Computed values

The reaction N-H* + MgCp2 → N-Mg(C5H5)* + CpH (first ligand exchange) on AlN(10-10), with one NH2 on each top Al and one H on each top N (0.93 nm² cell) was studied in transition-state theory on rev-vdW-DF2//r²SCAN+rVV10 (remark: r2SCAN+rVV10 missed its lab check on barriers; a higher saddle may lie on the way; the products lie above the transition state), where its log10 of the rate coefficient in s⁻¹ for crossing the barrier out of the adsorbed state at 100 °C equals 2.3, its log10 of the rate coefficient in s⁻¹ for crossing the barrier out of the adsorbed state at 200 °C equals 4.6, its log10 of the rate coefficient in s⁻¹ for crossing the barrier out of the adsorbed state at 300 °C equals 6.1 and its log10 of the rate coefficient in s⁻¹ for crossing the barrier out of the adsorbed state at 400 °C equals 7.1. Within HSE06 ΔSCF on r²SCAN+rVV10 geometries, a Si atom (in SiH; bonded to H, and to 3 O of the surface) of the adsorbed product of the step O-H* + (O)2SiHCl* → (O)3SiH* + HCl (earlier: SiHCl3 binds at O-H and loses Cl as HCl, then the grafted group loses Cl as HCl to another O-H) on amorphous SiO2 with 4.1 OH per nm² (coverage 0.69 per nm²) (remark: not checked against measurements; one small patch, and a learned potential made the glass; the surface is metastable, as it has a lower form; the product may have lower forms) is found to have a Si 2p3/2 binding energy shift vs. gaseous SiHCl3 (reference Si bonded to H and 3 Cl) of -0.82 eV. Within PBEsol on HSE06 geometries, the mean line of the regular Si atoms inside the amorphous Si3N4 in a stack of Si3N4 on the polar faces of GaN (remark: one small model of the interface; the frozen core made Si's shifts 12% too large in test molecules) is found to have a σ(ΔEB) over atoms for Si 2p (initial state) of 0.45 eV. the breaking of the Si-O bond in a cluster model of SiO2, Si(OSiH3)(OH)2-OSiH3, on reaction with H2SO4 in the aqueous phase (microsolvated by 3 additional H2O, c(preassociated etchant) = 1 mol/L, associative path) was studied in ωB97M-V/C-PCM//B3LYP-D4 (remark: this method missed its lab check), where its effective activation Gibbs energy at 25 °C (maximum rise above the lowest preceding minimum, reactants included) equals 73.9 kJ/mol and its log₁₀(k_TST/s⁻¹) per bond (25 °C, [preassociated etchant] = 1 M) equals -0.2. Within rev-vdW-DF2//r²SCAN+rVV10, the reaction CH3* + H* → CH4(g) (recombinative desorption) at the two atoms of one dimer (In-CH3 and P-H) on otherwise clean InP(001)-2×4 with mixed dimers (2.77 nm² cell) (remark: not checked against measurements) is found to have a reaction energy with products at infinite separation of -0.21 eV, a reaction energy to the adsorbed products, before desorption of -0.29 eV and a desorption energy of the volatile product of 0.08 eV. An O atom (in C8H10O2Ru; bonded to C, and to 2 Mo of the surface; one of 2 alike) of the adsorbed product of the step Ru(dmbd)(CO)3 → Ru(dmbd)(CO)2* + CO* (dmbd = 2,3-dimethylbutadiene) on pristine Mo(110) (at a coverage of 0.89/nm²) was studied in r²SCAN ΔSCF on r²SCAN+rVV10 geometries (remark: its lab check passed, but had no case like this; the product may have lower forms), where its Fermi-referenced O 1s XPS binding energy calibrated to a single measured peak equals 531.25 eV. Within HSE06-D3(BJ)//r²SCAN+rVV10, the reaction SiH3* + H* → SiH2* + H2(g) (elimination from an adsorbed fragment; the group's H leaves with the other site's H) at two neighbouring atoms of a step's edge (Si-SiH3 and Si-H) on otherwise H-covered Si(001)-2×1 with unrebonded SB steps (4.73 nm² cell) (remark: not checked against measurements) is found to have an energy barrier of 2.67 eV. a two-atom system of uncharged Br and Lu in free space (lowest electronic state found, relative to the separated-atom limit) was studied in scalar-relativistic MP2 (remark: not checked against measurements), where its E_int at R = 0.35 Å equals 8549.4 eV, its E_int at R = 0.6 Å equals 1554.0 eV, its E_int at R = 0.7 Å equals 858.9 eV, its E_int at R = 0.8 Å equals 508.2 eV, its E_int at R = 0.9 Å equals 315.5 eV and its E_int at R = 1 Å equals 199.9 eV.